Calculated properties

Task: estimate the r2SCAN ΔSCF on r2SCAN+rVV10 geometries result for a C atom (in C3H5O2; bonded to 2 H and 2 C) of reacted EtCOOH (split into C3H5O2 (on Ti) and H (on Ti)) on bare TiN (100) substrate (coverage 0.86 × 10¹⁴ cm⁻²) (remark: not checked against measurements; other products may be lower).
Answer: initial-state part of the C 1s shift (relative to C bonded to 2 H and 2 C in gaseous EtCOOH, after adding the adsorbate-free surface's work function) -0.93 eV

Q: What does ωB97M-V//ωB97X-D3(BJ) give for the gas-phase dissociation Ru(O)H2 → RuH2 + O (remark: not checked against measurements)?
A: The bond dissociation energy (BDE) at 0 K is 4.83 eV.

Task: estimate the r2SCAN-D4//ωB97X-D3(BJ) result for the gas-phase dissociative electron attachment e⁻ + SiCl(OMe) → Si(OMe) + Cl⁻ (remark: not checked against measurements).
Answer: thermodynamic threshold (T = 0 K) 1.06 eV

Task: estimate the r2SCAN with HSE06 band edges result for Fe substituting for Mg (Fe_Mg) in magnesium oxide (MgO) (Fm-3m) (remark: such peaks were too low in GaN; this method missed its lab check on levels).
Answer: emission peak energy for radiative electron capture in charge state +1 2.16 eV

Q: What does transition-state theory on ωB97M-V//r2SCAN+rVV10 give for the reaction O-H* + AlMe2(OiPr) → O-AlMe2* + iPrOH (AlMe2(OiPr) = isopropoxodimethylaluminium) at a full inhibitor layer of (dimethylamino)trimethylsilane (bound by SiMe3(NMe2) + H* → SiC3H9* + C2H7N; 2.7 per nm²) on OH-terminated amorphous Al₂O₃ (7.2 OH nm⁻²) (surface cell area 1.11 nm², p = 10 Pa) (remark: not checked against measurements; from a constrained structure, not a true saddle; one patch of a glass that a learned potential made; the slab has a lower form; the top may be a constrained point on the way into the layer; with estimated vibrations)?
A: The Arrhenius E_a of the reaction from the adsorbed state at 250 °C is 0.96 eV, the log10 of the rate constant from the adsorbed state in s⁻¹ at 250 °C is 3.8, the log k_b (base 10, backward reaction, s⁻¹) at 250 °C is 1.5 and the decadic logarithm of the reaction probability per incident molecule at 250 °C is -6.0.

Task: estimate the r2SCAN result for polar orthorhombic (Pca21) Hf0.5Zr0.5O2 with Ce on 6.25% of the cation sites ((111) film at 0% biaxial strain, one quasi-random Hf15Zr15Ce2O64 cell, uniform polarization reversal with oxygen crossing the cation planes, through Pbcm) (remark: the same calculation in r2SCAN+rVV10 missed its lab check; real films switch at far lower fields).
Answer: E_c (intrinsic, max. path slope, forward) 16.0 MV/cm and ideal coercive field from the steepest point of the switching energy profile, backward 16.2 MV/cm

Task: estimate the transition-state theory on rev-vdW-DF2//r2SCAN+rVV10 result for the reaction O-H* + Ru(cymene)(chd) → O-Ru(chd)(cymene·H)* (Ru(cymene)(chd) = (1,3-cyclohexadiene)(p-cymene)ruthenium) on a-WO₃ with 4.1 OH/nm² (W native oxide model) (surface cell area 1.46 nm², p = 10 Pa) (remark: this method missed its lab check on sticking probabilities; a lower path may exist; one patch of a glass that a learned potential made).
Answer: log k_b (base 10, backward reaction, s⁻¹) at 250 °C -2.3

Q: What does HSE06 give for an O vacancy near the interface of SiO2 on the polar faces of GaN (4.1 Å into the amorphous SiO2 from interface 2, the N face, (000-1), of GaN against SiO2, at a site bonded to 2 Si) (remark: one site in one model; a metastable level; this method missed its lab check)?
A: The thermodynamic charge-state transition energy (+2/+1) from the valence band top of GaN is 1.10 eV, the thermodynamic transition level (+2/+1), energy below the conduction band edge of GaN is 2.11 eV, the E_t − E_v (+2/+1), a-SiO₂ is 2.13 eV, the separation between the amorphous SiO₂ conduction-band edge and the +2/+1 trap level, E_C − E_t is 5.34 eV, the thermodynamic charge-state transition energy (+1/0) from the valence band top of GaN is 0.81 eV and the thermodynamic transition level (+1/0), energy below the conduction band edge of GaN is 2.41 eV.

Task: estimate the PBEsol on r2SCAN+rVV10 geometries result for TiO₂:Hf (rutile, 4 Hf_Ti in 8 f.u.) (stress-free monoclinic Cm structure, one SQS configuration, indexed on the ideal rutile cell with a ≤ b) (remark: not checked against measurements).
Answer: a-axis Born effective charge averaged over the Ti atoms 5.60 e, average Ti Born charge Z* parallel to b 5.60 e, ⟨Z*_cc⟩ of Ti 6.93 e, a-axis Born effective charge averaged over the Hf atoms 5.70 e, average Hf Born charge Z* parallel to b 5.70 e and ⟨Z*_cc⟩ of Hf 6.62 e

Q: What does transition-state theory on r2SCAN+rVV10 give for 1,3-diisopropylimidazol-2-ylidene adsorbed on clean Mo(110) (surface cell area 1.12 nm², p = 10 Pa)?
A: The log10 of the equilibrium site occupancy (fraction of sites) by the intact molecule at 250 °C, neglecting reactions is 0.0.

Q: What does r2SCAN give for a Zn atom (bonded to 4 O; 2.52 Å from the defect) at interstitial H (charge -1; as H on metal; nearest metals Ga at 1.6 Å, Zn at 2.5 Å, Zn at 2.8 Å, Ga at 3.1 Å and Ga at 3.2 Å) in a-InGaZnO₄ obtained at a quenching rate of 270 K ps⁻¹ (remark: not checked against measurements; a learned potential made the glass; usually not the lowest form at this charge; without the cell's charged background, about 0.2 eV higher per unit of positive charge; with the core hole its sign may differ)?
A: The initial-state zinc 1s core-electron binding energy minus its mean value in the film without defects is 0.02 eV and the initial-state ΔBE(Zn 1s) vs. the same atom without the defect is -0.01 eV.

Q: What does ωB97M-V/SMD//B3LYP-D4 give for the aqueous cleavage of the Ge-Ge bond of Ge(GeH3)2F-GeH3 (a cluster model of germanium) by HF (3 further explicit waters, etchant at 1 mol/L, direct path with no adduct) (remark: this method missed its lab check; ωB97M-V's barriers for Ge and SiGe are far above those from measured etch rates)?
A: The Δ‡G at 25 °C (greatest increase from the reactants or any preceding local minimum) is 145.7 kJ/mol, the log10(k_Eyring/s⁻¹) per bond at 25 °C with 1 mol/L etchant is -12.7 and the log10 of the bimolecular Eyring rate constant per bond (L mol⁻¹ s⁻¹, 25 °C, dilute limit) is -12.7.